Computed values

RPBE on r²SCAN+rVV10 geometries gives a shorted capacitor of polar (Pca21) Hf0.5Zr0.5O2 (111) between Rh(111) electrodes (6 cation planes thick, ordered alloy, fcc Rh strained to fit the film, abrupt single-domain model, polarization counted from cubic fluorite, with 1/2 H added for each outermost cation at its top interface) (remark: not checked against measurements) a difference between the polarities in the two interfaces' mean electron barrier (polarized up minus down) of -0.06 eV and an energy difference between the polarities (polarized up minus down) of -0.07 J/m².
r²SCAN molecular dynamics predicts that the recoil ejection of SiF from the surface of 2×1-reconstructed Si0.5Ge0.5(100) with one H on each dimer atom, modified by H-to-F replacement at 0.8 per nm² (outward-normal kick to the whole SiF group, 2 Si-Si and 1 Si-Ge bonds to the surface, Si 1.57 Å below the highest atom, 1.22 nm² cell, 0 K, one trajectory, 8.598 eV recoil) has a kinetic energy of the SiF along the normal (at 97.3 fs) of 1.35 eV, a kinetic energy of the SiF along the normal (at 119.8 fs) of 1.10 eV and a kinetic energy of the SiF along the normal (at 143.8 fs) of 0.96 eV.
r²SCAN gives the O-for-N substitution at a threefold N bonded to three Ga, close to the HfO2-on-GaN(0001) interface (interface 2 (HfO2 on N-polar GaN(000-1)), 1.2 Å into the GaN) (remark: one site in one model; not checked against measurements) a passivation reaction energy (negative if exothermic) exchanging atoms with O2 molecules and N2 molecules (Fermi level at mid-gap of GaN) of -3.48 eV.
HSE06 on r²SCAN geometries predicts that an O atom (bonded to 4 In; 2.66 Å from the defect) at an O vacancy (charge +2; the missing O was bonded to 4 In; nearest metals In at 2.4 Å, In at 2.4 Å, In at 2.5 Å, In at 2.6 Å and Zn at 3.7 Å) in amorphous InZnO_x (In/Zn = 5/1) (remark: such values missed their lab check; a learned potential made the glass) has a quadrupole coupling C_Q of ¹⁷O of 2.35 MHz.
RPBE predicts that a Si dangling bond (backed by three O) near the interface of SiO2 on the polar faces of 4H-SiC (4.6 Å into the amorphous SiO2 from interface 1, the Si face, (0001), of 4H-SiC against SiO2, total charge 0, reaction: Si• + H2S → Si-SH + H) (remark: one path at one site in one model; not checked against measurements) has a reaction energy (final less initial state) of 0.45 eV.
r²SCAN with a full core hole predicts that an O atom (neighbours Ga at 1.90 Å (which has 4 O), Zn at 2.01 Å (4 O), In at 2.17 Å (5 O), In at 2.28 Å (6 O)) in amorphous In-Ga-Zn oxide (In:Ga:Zn = 3:1:1) (defect-free, quenched sample 6, 1 eV broadening, energy scale calibrated to ZnO's measured peak) (remark: not checked against measurements; a learned potential made the glass) has a peak cross-section of the O K-edge absorption (1st of 3 peaks) of 1.51 Mb, a peak cross-section of the O K-edge absorption (2nd of 3 peaks) of 0.70 Mb and a peak cross-section of the O K-edge absorption (3rd of 3 peaks) of 0.42 Mb.
HSE gives As on Ge's site next to interstitial H in diamond-cubic Ge (Fd-3m) (at the measured lattice, charge 0, C3v symmetry) (remark: the cell may be too small) a bond length H-Ge (at the defect, 64-site cell, one k-point) of 1.604 Å.
HSE predicts that H interstitial near the Si4O5N2–Si(001) interface (host a-Si4O5N2, depth from interface 1: 0.0 Å, bonded neighbors: 1 Si at q = +1, 1 Si at q = -1) (remark: one site in one model) has a net spin moment (charge state -1) of 0.00 μB, a length of the H atom's shortest bond, to Si (charge state -1) of 1.471 Å and an intrinsic atomic orbital (IAO) charge of the H atom (charge state -1) of -0.10 e.
HSE06 ΔSCF on r²SCAN+rVV10 geometries gives an N atom (in C9H24N3Zr; bonded to 2 C and Zr; one of 3 alike) of the adsorbed product of the step N-H* + Zr(NEtMe)4 → N-Zr(NEtMe)3* + HNEtMe on β-Si3N4(0001) (6.0 NH2/nm², 6.0 NH/nm²) (adsorbed at a surface density of 0.67 × 10¹⁴ per cm²) (remark: its lab check passed, but had no case like this; the product may have lower forms) a core-level N 1s binding energy (from the vacuum level of the adsorbate-free surface, calibrated to one measured line) of 401.23 eV and a core-level N 1s binding-energy shift (relative to the substrate's own line) of 0.79 eV.
HSE predicts that C_N-C_N in sinoite (disilicon dinitride oxide) (charge 0, spin 1, about C1 symmetry, nucleus: N with 3 Si at 1.72 to 1.73 Å, 2.83 Å from the atom with the most spin) has an isotropic ¹⁴N hyperfine coupling a of 3.77 MHz, an axial ¹⁴N hyperfine coupling b (A∥ = a + 2b) of 0.81 MHz, a quadrupole coupling eQVzz/h of ¹⁴N of -2.15 MHz, a field-gradient asymmetry η of 0.10, a net spin on the atom (in its Voronoi cell) of 0.030 electrons and a net s spin on the atom (in its PAW sphere) of 0.003 electrons.
binary-encounter-Bethe (BEB) theory on G0W0 levels//ωB97X-D3(BJ) predicts that gaseous PhOMe (name: anisole) (remark: not checked against measurements) has an electron-impact ionization rate coefficient (Maxwellian electrons, kT = 2 eV) of 6.2e-16 m³/s, an electron-impact ionization rate coefficient (Maxwellian electrons, kT = 3 eV) of 4.3e-15 m³/s, an electron-impact ionization rate coefficient (Maxwellian electrons, kT = 5 eV) of 2.6e-14 m³/s and an electron-impact ionization rate coefficient (Maxwellian electrons, kT = 10 eV) of 1.3e-13 m³/s.
HSE06 ΔSCF gives a Hf atom (bonded to 6 O at 2.02 to 2.31 Å; 2.2 Å from the defect's centre; 1.3 Å into the amorphous HfO2 from the SiO2/HfO2 interface nearest the channel's upper face) at an O vacancy (charge +2; 0.1 Å into the amorphous HfO2 from the SiO2/HfO2 interface nearest the channel's upper face) in a stack of HfO2/SiO2/(001) Si heterostructure (remark: atoms' shifts narrowly missed their lab check; one small model of the interface; includes a wider rearrangement of the stack; atoms move off their sites; without the defect, a final state kept from drawing electrons into an empty level; a final state kept from drawing electrons into an empty level; the frozen core made Hf's shifts 21% too large in test molecules) a core-level Hf 4f binding-energy shift (relative to the same atom without the defect) of 0.41 eV.
HSE gives the Tc_Ge defect in rutile germanium dioxide (No. 136) (spin state with total moment 2 μB for defect charge +1 and 3 μB for defect charge 0) a mass-weighted displacement ΔQ between the charge states (+1/0) of 1.00 amu^½ Å and a largest displacement of an atom between the charge states (+1/0) of 0.07 Å.
LDA on r²SCAN+rVV10 geometries predicts that a polar Pca2_1 ZrO2(111) slab between the (0001) faces of two ruthenium electrodes shorted together (6 cation planes thick, hcp Ru strained to fit the film, abrupt single-domain model, polarization counted from cubic fluorite, with 1/2 N added for each outermost cation at its top interface, polarized toward the top interface) (remark: not checked against measurements) has a shift of the top interface's electron barrier from the stoichiometric interface's of 0.18 eV.
r²SCAN+rVV10 predicts that bare GaAs(110) following hydrogen adsorption, 17.7 × 10¹⁴ cm⁻² H added (A = 1.35 nm² per surface cell) (remark: a rebuilt layer, which a real surface needn't reach; from a provisional projection) has a mean ICOHP of the intact back bonds to Ga before the modification (lifted surface As bonded to 2 H of the added atoms) of -5.55 eV and a mean ICOHP of the intact back bonds to Ga after the modification (lifted surface As bonded to 2 H of the added atoms) of -4.50 eV.
rev-vdW-DF2 predicts that interstitial H in the Mo(100) subsurface (1.3 H atoms/nm², lowest-energy site 2.15–4.3 Å below the surface) has a vibrational frequency of H in the fixed host (lowest of three modes) of 1015 cm⁻¹, a vibrational frequency of H in the fixed host (middle of three modes) of 1412 cm⁻¹ and a vibrational frequency of H in the fixed host (highest of three modes) of 1594 cm⁻¹.
HSE06 + one-dimensional multiphonon theory predicts that the C_O defect in ordered Hf0.5Zr0.5O2 (No. 7) (on the O sublattice with 2 Hf and 2 Zr neighbours, average bond length 2.19 Å, total magnetization 0 μB for q = +4 and 1 μB for q = +3, in a metastable structure at q = +4) (remark: it has rearranged away from the named sites; the host also self-traps holes; the repulsion is overstated; depends on where the coupling is taken; such values missed their lab check badly, and real capture can be far faster) has a direct multiphonon capture cross-section at 300 K (hole capture at charge +3) of 1.2e-20 cm², a direct multiphonon capture cross-section at 150 K (hole capture at charge +3) of 1.5e-22 cm², a direct multiphonon capture cross-section at 450 K (hole capture at charge +3) of 1.6e-19 cm², a direct multiphonon capture coefficient at 300 K (hole capture at charge +3) of 9.1e-14 cm³/s and an activation energy of the capture cross-section near 300 K (hole capture at charge +3) of 0.17 eV.
r²SCAN predicts that interstitial C at the Σ3 (112)[1-10] symmetric tilt grain boundary in fluorite CoSi2 (energetically preferred interstitial position, 1.04 nm² of boundary area per solute atom) (remark: not checked against measurements; it's nearly two separate defects in one place) has a segregation energy from its most stable form, which pushes one Co off its site into an interstice, in bulk CoSi2 (negative if bound) of -0.71 eV.
HSE predicts that the Ce_Sc defect in cubic scandium oxide (8a site, 6-fold coordinated by O, average neighbour distance 2.12 Å, with elemental reservoirs) (remark: a hybrid suits this metal reservoir poorly; not checked against measurements) has a formation energy with Fermi level in mid gap of 0.34 eV, a most stable charge with Fermi level in mid gap of 1 e, a formation energy with Fermi level at valence band top (charge +1) of -2.52 eV and a formation energy with Fermi level at valence band top (charge 0) of 0.82 eV.
DD-r²SCAN gives the V_Zn defect in ZnSe (zinc selenide) (spin state with total moment 1 μB for defect charge -1 and 0 μB for defect charge -2) (remark: from an extrapolated curve; such barriers missed their lab check, and real ones can be far lower) a Marcus capture barrier (electron capture at charge -1) of 2.50 eV and a Marcus capture barrier (hole capture at charge -2) of 0.23 eV.
r²SCAN gives Hf_Si-F_i in alpha-quartz silica (total magnetic moment 0 μB for q = +1 and 1 μB for q = 0, metastable configuration at q = +1) (remark: the same atoms are lower as another defect; one charge would lose its carrier to a band) a mass-weighted displacement ΔQ between the charge states (+1/0) of 5.92 amu^½ Å and a largest displacement of an atom between the charge states (+1/0) of 0.89 Å.
r²SCAN+rVV10 on r²SCAN geometries predicts that an additional Pb atom in organosilicate glass (SiCOH) with a 25% fraction of CH2 bridging groups (cell average, taking the minimum-energy configuration from each cell) (remark: not checked against measurements; the glass is a bond-switching model) has a transition level above valence band (+2/+1) of 1.55 eV and a transition level above valence band (+1/0) of 2.51 eV.
rev-vdW-DF2//r²SCAN+rVV10 predicts that the ligand transfer F* + Al(C2H5)3 → C2H5* + AlF(C2H5)2, which hands C2H5 to a top Al atom (originally bonded to 2 O and 2 F) on am-Al2O3 with 7.2 F per nm² of surface (A = 1.11 nm² per surface cell) (remark: r2SCAN+rVV10 missed its lab check on barriers; a higher saddle may lie on the way; one patch of a glass that a learned potential made; the surface is metastable, as it has a lower form) has an activation barrier (from the adsorbed state) of 0.65 eV, a transition-state energy (relative to the separated reactants) of -0.98 eV and a reverse barrier (from the adsorbed products) of 0.19 eV.
GGA-PBEsol predicts that the band of the O-H stretch of OH bonded to three La (3 modes per cell) at the reacting site after the step O-H* + MoO2Cl2 → O-MoO2Cl* + HCl on hydroxylated (0001) face of La2O3 in the hexagonal phase with an areal density of 10.0 OH per nm² (A_cell = 1.2 nm²) (remark: not checked against measurements; one of several forms of this termination; the product may have lower forms) has an infrared intensity (per cell, field normal to the surface) of 25 km/mol.